Computed values

formula, symmetry, functional, mean first-shell distance at the Te site [Å]
InTaTe₄ (indium tantalum telluride), P2/c, r²SCAN, 2.827
BaSrBi2O2Te3, Cm, HSE, 3.368
Ac4N2Te3, C2/m, GGA-PBEsol, 3.473